Computed values

Task: estimate the r²SCAN+rVV10 result for one adsorbed iridium atom at a step with a triangular microfacet (B type) on the (111) surface of aluminum (remark: the adatom is metastable, as it's lower once it enters or rearranges the surface).
Answer: shortest distance to an Al atom at the bottom of the step 2.30 Å and size of the Hirshfeld local spin moment at the step foot 0.00 μB